First-principles data

Within ωB97M-V without VV10//ωB97X-D3(BJ), gaseous BCl2(NC4H8) (name: dichloro(pyrrolidino)borane) (remark: not checked against measurements) is found to have a mean static electronic polarizability of 14.3 Å³.